With PBEsol ΔSCF on r2SCAN+rVV10 geometries, we obtain for an N atom (bonded to 2 C and Si, and to Si of the surface) of intact adsorbed SiMe3(NEt2) on dehydrated amorphous SiO₂ surface exposing strained silicon atoms and bearing 1.4 free OH groups per square nanometer (0.69 nm⁻² coverage) (remark: its lab check passed, but had no case like this; one small patch, and a learned potential made the glass; the surface is metastable, as it has a lower form) a core-level N 1s binding energy (from the vacuum level of the adsorbate-free surface, calibrated to one measured line) of 405.93 eV.
Calculations on a surface N atom (bonded to 6 Ti; 2.2 Å below the surface's top heavy atom; one of 12 alike) of TiN(111), with a full layer of O in the places of the next N with PBEsol ΔSCF on r2SCAN+rVV10 geometries (remark: its lab check passed, but had no case like this; an idealized termination) yield a core-level N 1s binding energy (from the Fermi level, calibrated to one measured line) of 397.35 eV and a core-level N 1s binding-energy shift (relative to the substrate's own line) of -0.08 eV.
With HSE06 ΔSCF on r2SCAN+rVV10 geometries, we obtain for a surface N atom (bonded to 2 H and Si, and to Si of the adsorbate; donating an H bond to N; level with the adsorbate-free surface's top heavy atom) beside the adsorbed product of the step N-H* + N-Si(SiCl3)Cl2* → (N)2Si(SiCl3)Cl* + HCl (earlier: Si2Cl6 binds at N-H and loses Cl as HCl; SiCl3 = trichlorosilyl) on β-Si₃N₄(0001) slab terminated by 6.0 NH₂ and 6.0 NH per square nanometer of surface (0.67 nm⁻² coverage) (remark: its lab check passed, but had no case like this; the product may have lower forms) a core-level N 1s binding energy (from the vacuum level of the adsorbate-free surface, calibrated to one measured line) of 402.68 eV and a core-level N 1s binding-energy shift (relative to the substrate's own line) of 2.24 eV.
With HSE06 ΔSCF on r2SCAN+rVV10 geometries, we obtain for an N atom (in C9H24HfN3; bonded to 2 C and Hf, and to Hf of the surface; one of 2 alike) of the adsorbed product of the step O-H* + Hf(NEtMe)4 → O-Hf(NEtMe)3* + HNEtMe on OH-terminated m-HfO₂(1̄11) (terminal OH: 2.3 nm⁻², bridging OH: 2.3 nm⁻²) (0.76 nm⁻² coverage) (remark: its lab check passed, but had no case like this; the product may have lower forms) a core-level N 1s binding energy (from the vacuum level of the adsorbate-free surface, calibrated to one measured line) of 403.08 eV.